DFT results

Formula; System; Method; Remark; Result
8-formula-unit anatase TiO₂ supercell with 3 Si substituted for Ti; single stress-free SQS cell, P2, axes as in undistorted anatase, a ≤ b, mechanically clamped monodomain at 0 K; r2SCAN+rVV10 with PBEsol's Born charges and ε∞; this method missed its lab check; "mean static relative permittivity 24.8; εs along a 26.6; static dielectric tensor component εbb 26.6; c-axis static κ 21.2"
monoclinic Hf₀.₅Zr₀.₅O₂, space group P21/c, with Y on 6.25% and Ta on 6.25% of cation sites; epitaxially strained to the (001) plane of the polar phase at -2% biaxial strain, in its own lowest-energy orientation, single Hf₁₄Zr₁₄Y₂Ta₂O₆₄ SQS; LDA; not checked against measurements; "mean static dielectric constant at fixed strain 17.9; out-of-plane static dielectric constant (constant strain, long axis parallel to the film normal, twofold axis perpendicular to it) 15.2; mean optical dielectric constant 5.19; smallest principal component of the clamped static dielectric tensor 14.9; intermediate principal component of the static permittivity tensor (clamped) 18.9; maximum principal static dielectric constant, strain-clamped 20.0"
P21/c-phase ZrO₂ with 3.12% of the cation sites taken by Gd and 1.56% of the anion sites taken by F; zero stress, one Zr₃₁GdO₆₃F special quasirandom structure (SQS); HSE06; -; "mean static dielectric constant at fixed strain 19.2; smallest principal component of the clamped static dielectric tensor 16.2; intermediate principal component of the static permittivity tensor (clamped) 19.9; maximum principal static dielectric constant, strain-clamped 21.4"
monoclinic (P21/c) HfO2 with Er on 6.25% of the cation sites and compensating vacancies on 1.56% of the O sites; clamped to the polar phase's (111) plane at 0% biaxial strain, in its own lowest orientation, one quasi-random Hf30Er2O63 cell; r2SCAN; "not checked against measurements; the monoclinic phase is strongly distorted"; "mean static dielectric constant at fixed strain 24.4; strain-clamped static permittivity along the film normal, long axis at ~55° and twofold axis at ~55° to the normal, normal within its acute angle 21.9; mean optical dielectric constant 4.48; smallest principal component of the clamped static dielectric tensor 15.9; intermediate principal component of the static permittivity tensor (clamped) 22.7; maximum principal static dielectric constant, strain-clamped 34.6"
t-phase HfO₂ (P42/nmc) doped with 6.25% Nb (cation-site basis) and 3.12% N (anion-site basis); zero stress, one Hf₃₀Nb₂O₆₂N₂ special quasirandom structure (SQS); PBEsol; "the same calculation in r2SCAN+rVV10 missed its lab check; the tetragonal cell is distorted, and is tetragonal only on average; the cell is held, and may deform if free; functionals disagree widely"; "mean static dielectric constant at fixed strain 33.3; smallest principal component of the clamped static dielectric tensor 20.4; intermediate principal component of the static permittivity tensor (clamped) 32.4; maximum principal static dielectric constant, strain-clamped 47.1"
charge-compensated Al-doped tetragonal Hf₀.₅Zr₀.₅O₂ (P42/nmc) with Al on 6.25% of cation sites and vacancies on 1.56% of O sites; epitaxially strained to the (001) plane of the polar phase at 0% biaxial strain, in its own lowest-energy orientation, single Hf₁₅Zr₁₅Al₂O₆₃ SQS; PBEsol; "the same calculation in r2SCAN+rVV10 missed its lab check; the tetragonal cell is distorted, and is tetragonal only on average; functionals disagree widely"; "mean static dielectric constant at fixed strain 27.7; static permittivity normal to the film at fixed strain, with its fourfold axis in the film's plane 33.1; smallest principal component of the clamped static dielectric tensor 19.1; intermediate principal component of the static permittivity tensor (clamped) 29.5; maximum principal static dielectric constant, strain-clamped 34.4"
t-phase HfO₂ (P42/nmc) doped with 6.25% Ta (cation-site basis) and 3.12% N (anion-site basis); zero stress, one Hf₃₀Ta₂O₆₂N₂ special quasirandom structure (SQS); PBEsol; "the same calculation in r2SCAN+rVV10 missed its lab check; the tetragonal cell is distorted, and is tetragonal only on average"; "mean static dielectric constant at fixed strain 32.8; smallest principal component of the clamped static dielectric tensor 19.4; intermediate principal component of the static permittivity tensor (clamped) 28.7; maximum principal static dielectric constant, strain-clamped 50.4"
ZrO₂ (polar orthorhombic Pca2₁) doped with Pb on 6.25% of the cation sublattice and charge-balanced by vacancies on 3.12% of O sites; zero stress, one Zr₃₀Pb₂O₆₂ special quasirandom structure (SQS); LDA; -; "mean static dielectric constant at fixed strain 25.6; εaa(0) at fixed strain, a being the long axis 22.8; εb at fixed strain (static) 26.4; static dielectric tensor component ε33 at fixed strain, with 3 along the polar axis c 27.7"
anatase TiO2 with 2 Sc for Ti and 1 W for Ti in 8 formula units; lowest arrangement found, stress-free, space group Cm, the ideal anatase cell's axes a ≤ b, single domain at 0 K and fixed strain; r2SCAN+rVV10 with PBEsol's Born charges and ε∞; "this method missed its lab check; a very soft mode makes the permittivity uncertain along one axis; functionals disagree over twofold along one direction; functionals disagree on whether it's polar; the cell is polar, so this may be a frozen ferroelectric's response"; "mean static relative permittivity 128; εs along a 286; static dielectric tensor component εbb 75.3; c-axis static κ 21.1"
charge-compensated Er-doped tetragonal ZrO₂ (P42/nmc) with Er on 6.25% of cation sites and vacancies on 1.56% of O sites; epitaxially strained to the (001) plane of the polar phase at +2% biaxial strain, in its own lowest-energy orientation, single Zr₃₀Er₂O₆₃ SQS; r2SCAN; "the same calculation in r2SCAN+rVV10 missed its lab check; the tetragonal cell is distorted, and is tetragonal only on average"; "mean static dielectric constant at fixed strain 32.8; static permittivity normal to the film at fixed strain, with its fourfold axis in the film's plane 32.6; smallest principal component of the clamped static dielectric tensor 18.4; intermediate principal component of the static permittivity tensor (clamped) 31.6; maximum principal static dielectric constant, strain-clamped 48.4"
polar orthorhombic (Pca21) HfO2 with Tm on 12.5% of the cation sites and compensating vacancies on 3.12% of the O sites; stress-free, one quasi-random Hf28Tm4O62 cell; PBEsol; -; "mean static dielectric constant at fixed strain 23.5; εaa(0) at fixed strain, a being the long axis 20.2; εb at fixed strain (static) 23.7; static dielectric tensor component ε33 at fixed strain, with 3 along the polar axis c 26.5"
rutile TiO2; (111) film clamped to the lattice of MoO2, space group C2/c, the ideal rutile cell's axes a ≤ b, single domain at 0 K and fixed strain; r2SCAN+rVV10 with PBEsol's Born charges and ε∞; "this method missed its lab check; undoped rutile TiO2 comes out much too soft"; "mean static relative permittivity 97.2; out-of-plane static κ 108; εs along a 71.4; static dielectric tensor component εbb 71.4; c-axis static κ 149"
tetragonal (P42/nmc) ZrO2; clamped to the polar phase's (101) plane at 0% biaxial strain, in its own lowest orientation; r2SCAN; the same calculation in r2SCAN+rVV10 missed its lab check; "mean static dielectric constant at fixed strain 54.8; out-of-plane static permittivity at fixed strain, fourfold axis about 45° from the film normal 46.4; smallest principal component of the clamped static dielectric tensor 17.9; intermediate principal component of the static permittivity tensor (clamped) 71.4; maximum principal static dielectric constant, strain-clamped 75.1"
Hf₀.₅Zr₀.₅O₂ (polar orthorhombic Pca2₁) doped with Mg on 6.25% of the cation sublattice and charge-balanced by vacancies on 3.12% of O sites; (001) film, equibiaxial strain 0%, one SQS realization, cell contents Hf₁₅Zr₁₅Mg₂O₆₂; PBEsol; not checked against measurements; "mean static dielectric constant at fixed strain 24.5; static dielectric constant normal to the film at fixed strain 26.9; mean optical dielectric constant 5.16; εaa(0) at fixed strain, a being the long axis 20.9; εb at fixed strain (static) 25.5; static dielectric tensor component ε33 at fixed strain, with 3 along the polar axis c 26.9"
P42/nmc tetragonal HfO₂ containing 3.12% silicon and 3.12% titanium on the metal sites; zero stress, one Hf₃₀SiTiO₆₄ special quasirandom structure (SQS); PBEsol; "the same calculation in r2SCAN+rVV10 missed its lab check; the tetragonal cell is distorted, and is tetragonal only on average"; "mean static dielectric constant at fixed strain 37.2; smallest principal component of the clamped static dielectric tensor 20.7; intermediate principal component of the static permittivity tensor (clamped) 42.0; maximum principal static dielectric constant, strain-clamped 48.8"
tetragonal P42/nmc phase of HfO₂ with 6.25% Ce on cation sites, the dopants filling neighbouring cation planes one after another, planes normal to the polar phase's b axis; Hf₃₀Ce₂O₆₄ supercell, zero stress; r2SCAN+rVV10; "this method missed its lab check; functionals disagree widely"; "mean static dielectric constant at fixed strain 77.2; smallest principal component of the clamped static dielectric tensor 18.3; intermediate principal component of the static permittivity tensor (clamped) 102.9; maximum principal static dielectric constant, strain-clamped 110.3"
HfO₂ (polar orthorhombic Pca2₁) doped with Eu on 6.25% of the cation sublattice and charge-balanced by vacancies on 1.56% of O sites; zero stress, one Hf₃₀Eu₂O₆₃ special quasirandom structure (SQS); r2SCAN; -; "mean static dielectric constant at fixed strain 22.0; εaa(0) at fixed strain, a being the long axis 19.4; εb at fixed strain (static) 23.5; static dielectric tensor component ε33 at fixed strain, with 3 along the polar axis c 23.2"
anatase TiO2 with 2 Al for Ti and 1 O vacancy in 8 formula units; lowest arrangement found, stress-free, space group P-1, the ideal anatase cell's axes a ≤ b, single domain at 0 K and fixed strain; r2SCAN+rVV10 with PBEsol's Born charges and ε∞; "this method missed its lab check; the anatase cell is partly reconstructed; a lower form of the anatase cell exists"; "mean static relative permittivity 18.4; εs along a 15.8; static dielectric tensor component εbb 21.2; c-axis static κ 18.2"
polar orthorhombic (Pca21) HfO2 with Zr on 25% of the cation sites, with the dopants filling adjacent cation planes in turn, normal to the polar phase's c axis; stress-free, Hf24Zr8O64 cell; PBEsol; -; "mean static dielectric constant at fixed strain 23.2; εaa(0) at fixed strain, a being the long axis 20.6; εb at fixed strain (static) 25.8; static dielectric tensor component ε33 at fixed strain, with 3 along the polar axis c 23.3"
monoclinic (P21/c) HfO2 with Gd on 12.5% of the cation sites, Si on 6.25% of the cation sites and compensating vacancies on 3.12% of the O sites; stress-free, one quasi-random Hf26Gd4Si2O62 cell; HSE06; -; "mean static dielectric constant at fixed strain 16.6; smallest principal component of the clamped static dielectric tensor 14.5; intermediate principal component of the static permittivity tensor (clamped) 16.6; maximum principal static dielectric constant, strain-clamped 18.6"
monoclinic Hf₀.₅Zr₀.₅O₂, space group P21/c, doped with beryllium (3.12% of cation sites) and containing 1.56% compensating oxygen vacancies; epitaxially strained to the (111) plane of the polar phase at +2% biaxial strain, in its own lowest-energy orientation, single Zr₁₆Hf₁₅BeO₆₃ SQS; PBEsol; not checked against measurements; "mean static dielectric constant at fixed strain 20.5; out-of-plane static dielectric constant (constant strain, long axis ~55° and twofold axis ~55° from the film normal, normal inside the obtuse angle) 20.7; mean optical dielectric constant 5.21; smallest principal component of the clamped static dielectric tensor 17.7; intermediate principal component of the static permittivity tensor (clamped) 21.4; maximum principal static dielectric constant, strain-clamped 22.5"
charge-compensated Cr-doped tetragonal Hf₀.₅Zr₀.₅O₂ (P42/nmc) with Cr on 6.25% of cation sites and vacancies on 1.56% of O sites; zero stress, one Hf₁₅Zr₁₅Cr₂O₆₃ special quasirandom structure (SQS); LDA; "the same calculation in r2SCAN+rVV10 missed its lab check; the tetragonal cell is distorted, and is tetragonal only on average"; "mean static dielectric constant at fixed strain 35.2; smallest principal component of the clamped static dielectric tensor 20.8; intermediate principal component of the static permittivity tensor (clamped) 41.4; maximum principal static dielectric constant, strain-clamped 43.2"
rutile TiO2 with 1 La for Ti and 1 V for Ti in 8 formula units; lowest arrangement found, stress-free, space group P1, the ideal rutile cell's axes a ≤ b, single domain at 0 K and fixed strain; r2SCAN+rVV10 with PBEsol's Born charges and ε∞; "this method missed its lab check; the rutile cell is partly reconstructed; the cell is polar, so this may be a frozen ferroelectric's response; undoped rutile TiO2 comes out much too soft"; "mean static relative permittivity 34.7; εs along a 33.3; static dielectric tensor component εbb 34.3; c-axis static κ 36.4"
HfO₂ (polar orthorhombic Pca2₁) doped with Nd on 6.25% of the cation sublattice and charge-balanced by vacancies on 1.56% of O sites; zero stress, one Hf₃₀Nd₂O₆₃ special quasirandom structure (SQS); r2SCAN+rVV10; -; "mean static dielectric constant at fixed strain 21.6; εaa(0) at fixed strain, a being the long axis 19.2; εb at fixed strain (static) 22.8; static dielectric tensor component ε33 at fixed strain, with 3 along the polar axis c 22.8"
tetragonal ZrO₂:Ge (P42/nmc, Ge at 6.25% of cations); zero stress, one Zr₃₀Ge₂O₆₄ special quasirandom structure (SQS); r2SCAN; the same calculation in r2SCAN+rVV10 missed its lab check; "mean static dielectric constant at fixed strain 44.5; smallest principal component of the clamped static dielectric tensor 19.0; intermediate principal component of the static permittivity tensor (clamped) 55.1; maximum principal static dielectric constant, strain-clamped 59.3"
perovskite SrTiO3; (001) film clamped to the lattice of SrRuO3, space group Cc, pseudocubic axes a ≤ b, single domain at 0 K and fixed strain; PBEsol; "the same calculation in r2SCAN+rVV10 missed its lab check; functionals disagree over twofold along one direction; functionals disagree on how polar it is; the cell is polar, so this may be a frozen ferroelectric's response; its symmetry isn't settled; omits the quantum motion that keeps real SrTiO3 non-polar"; "mean static relative permittivity 287; out-of-plane static κ 257; εs along a 300; static dielectric tensor component εbb 303; c-axis static κ 257"
polar orthorhombic (Pca21) Hf0.5Zr0.5O2 with Sc on 12.5% of the cation sites and compensating vacancies on 3.12% of the O sites; (001) film at 0% biaxial strain, one quasi-random Hf14Zr14Sc4O62 cell; LDA; "not checked against measurements; the polar phase is strongly distorted"; "mean static dielectric constant at fixed strain 28.5; static dielectric constant normal to the film at fixed strain 36.7; mean optical dielectric constant 5.24; εaa(0) at fixed strain, a being the long axis 21.7; εb at fixed strain (static) 27.2; static dielectric tensor component ε33 at fixed strain, with 3 along the polar axis c 36.7"
monoclinic (P21/c) ZrO2 with Cd on 6.25% of the cation sites and compensating vacancies on 3.12% of the O sites; stress-free, one quasi-random Zr30Cd2O62 cell; HSE06; -; "mean static dielectric constant at fixed strain 19.1; smallest principal component of the clamped static dielectric tensor 16.6; intermediate principal component of the static permittivity tensor (clamped) 19.9; maximum principal static dielectric constant, strain-clamped 20.8"
Hf₀.₅Zr₀.₅O₂ (polar orthorhombic Pca2₁) doped with Er on 6.25% of the cation sublattice and charge-balanced by vacancies on 1.56% of O sites; (001) film, equibiaxial strain +2%, one SQS realization, cell contents Hf₁₅Zr₁₅Er₂O₆₃; LDA; not checked against measurements; "mean static dielectric constant at fixed strain 24.6; static dielectric constant normal to the film at fixed strain 25.1; mean optical dielectric constant 5.25; εaa(0) at fixed strain, a being the long axis 21.3; εb at fixed strain (static) 27.3; static dielectric tensor component ε33 at fixed strain, with 3 along the polar axis c 25.1"
charge-compensated Al-doped tetragonal HfO₂ (P42/nmc) with Al on 12.5% of cation sites and vacancies on 3.12% of O sites; epitaxially strained to the (111) plane of the polar phase at -2% biaxial strain, in its own lowest-energy orientation, single Hf₂₈Al₄O₆₂ SQS; r2SCAN; "the same calculation in r2SCAN+rVV10 missed its lab check; the tetragonal cell is distorted, and is tetragonal only on average"; "mean static dielectric constant at fixed strain 24.3; out-of-plane static permittivity at fixed strain, fourfold axis about 55° from the film normal 25.0; smallest principal component of the clamped static dielectric tensor 17.9; intermediate principal component of the static permittivity tensor (clamped) 25.4; maximum principal static dielectric constant, strain-clamped 29.6"
polar orthorhombic (Pca21) Hf0.5Zr0.5O2 with La on 12.5% of the cation sites and compensating vacancies on 3.12% of the O sites; (001) film at 0% biaxial strain, one quasi-random Hf14Zr14La4O62 cell; LDA; "not checked against measurements; the polar phase is strongly distorted"; "mean static dielectric constant at fixed strain 28.8; static dielectric constant normal to the film at fixed strain 35.5; mean optical dielectric constant 5.23; εaa(0) at fixed strain, a being the long axis 23.2; εb at fixed strain (static) 27.7; static dielectric tensor component ε33 at fixed strain, with 3 along the polar axis c 35.5"
La-doped m-ZrO₂ (P21/c, 6.25% cation substitution, 1.56% of O sites vacant for charge compensation, dopants filling successive cation planes normal to the polar-phase c axis); Zr₃₀La₂O₆₃ supercell, zero stress; r2SCAN; -; "mean static dielectric constant at fixed strain 20.8; smallest principal component of the clamped static dielectric tensor 17.4; intermediate principal component of the static permittivity tensor (clamped) 21.7; maximum principal static dielectric constant, strain-clamped 23.4"